According to r2SCAN+U, NaTlUCl6 [P-31c, trigonal] has a mean atomic volume of 32.9 Å^3/atom.
According to r2SCAN+rVV10, C15H12N2O [P2_1, monoclinic] has a mean atomic volume of 9.3 Å^3/atom.